Compound, Space group, Theory, Calculated electronic band gap [eV]
rhombohedral CsScSeTe, R3m, PBE0-1/3, 2.9